First-principles data

Task: estimate the r2SCAN result for a $\mathrm{Na_{Si}}$ center in alpha-silicon nitride (6c site, 4-fold coordinated by nitrogen, average site–N distance 1.74 Å) (remark: this charge state isn't settled).
Answer: Na–N nearest-neighbour bond length for charge +3 2.33 Å, sodium displacement from the lattice site in the +3 charge state 2.78 Å, Na–N nearest-neighbour bond length for charge 0 2.26 Å, sodium displacement from the lattice site in the 0 charge state 2.09 Å, Na–N nearest-neighbour bond length for charge -1 2.26 Å and sodium displacement from the lattice site in the -1 charge state 1.96 Å